Calculated properties

| formula | symmetry | case | theory | remark | result |
|---|---|---|---|---|---|
| RuTi | Pm3̄m | Sc diffusion via vacancies, Sc substituting for Ru together with an Ru vacancy as the initial state, whose lowest-energy solute-vacancy complex places Sc on an Ti site | r2SCAN meta-GGA | a structure wasn't relaxed in its final electronic state | QTAIM (Bader) net atomic charge of Sc at the saddle point 1.35 e; local magnetic moment on Sc in the transition state 0.09 Bohr magnetons; transition-state relaxation volume 9.4 Å3; d_min(Sc-Ru) at the TS 2.41 Å; d_min(Sc-Ti) at the TS 2.74 Å |
| monoclinic ZrO₂ | - | complex formed by a substitutional Al impurity at the Zr site and a substitutional Hf impurity at the Zr site (AlZr–HfZr), charge 0, spin 1/2, about C1 symmetry, nucleus: Zr with 7 O at 2.03 to 2.33 Å, 2.33 Å from the atom with the most spin | DD-PBE0 on HSE06 geometries | a lower, rearranged state exists; the isotropic part is numerically unsure by about 3 MHz; the isotropic part lacks core polarization | ⁹¹Zr isotropic hyperfine coupling constant 8.58 MHz |
| clean InN(0001)-2×2 with In adatoms | - | reaction HCl(g) → Cl* + H* (dissociative adsorption; Cl goes to the In adatom and H to the In rest atom) at an adatom and the nearest rest atom (bare In and bare In), 1.30 nm² cell | r2SCAN+rVV10 | - | net Bader charge of the reacting Cl atom at the saddle point -0.46 e; net Bader charge of the reacting H atom at the saddle point 0.18 e |
| Mo₃Si | Pm3̄n | Ar interstitial defect (Arᵢ), p(Ar) = 1 bar, compound formation neglected | PBEsol on rescaled r2SCAN geometries | not checked against measurements; the small cell strains the interstitial, raising its energy | log₁₀ solubility of Ar (Ar/host atomic ratio) at 100 °C -183.9; log₁₀ solubility of Ar (Ar/host atomic ratio) at 400 °C -105.1; log₁₀ solubility of Ar (Ar/host atomic ratio) at 800 °C -68.6 |
| tin in place of an nickel atom in amorphous Ni₅₀Ta₅₀ | - | arithmetic mean over sites | RPBE on r2SCAN geometries | not checked against measurements; a learned potential made the glass; only 2 sites gave a value | E_sub (vs. bulk Sn and bulk Ni) 1.12 eV |
| amorphous oxide of Ga and Zn in the atomic ratio 1:2 | - | O atom (bonded to 1 Ga and 3 Zn; 3.23 Å from the defect) at an O vacancy (charge 0; the missing O was bonded to 2 Ga and 1 Zn; nearest metals Zn at 1.5 Å, Ga at 1.9 Å, Ga at 2.4 Å, Zn at 3.2 Å and Zn at 3.4 Å) | HSE06 on r2SCAN geometries | such values missed their lab check; a learned potential made the glass | C_Q(¹⁷O) -2.18 MHz |
| amorphous oxide of Ga and Zn in the atomic ratio 2:1 | - | Ga atom (with a share of the trapped electrons; neighbours O at 1.85, 2.00 and 2.00 Å; nearest metal Ga at 2.47 Å; 1.76 Å from the defect) at an O vacancy with one H 3.5 Å away (charge -1; as H on metal; the missing O was bonded to 2 Ga and 1 Zn; the metals nearest to the vacant site are Ga at 1.3 Å, Ga at 1.8 Å, Zn at 2.1 Å, Ga at 3.2 Å and Ga at 3.5 Å) | LAK on r2SCAN geometries | such values missed their lab check; a learned potential made the glass; metals trap two of the electrons; the sign means little, as η is near 1 | ⁷¹Ga quadrupole coupling constant (C_Q) -27.0 MHz; asymmetry parameter η of the electric field gradient tensor 0.92 |
| Sc-doped Mo(100) (one substitutional dopant, site 4.6 Å below the surface) | - | - | rev-vdW-DF2 | this method missed its lab check on pure metals | reaction energy ΔE for host + Sc(s) → Sc-substituted host + Mo(s) 0.33 eV |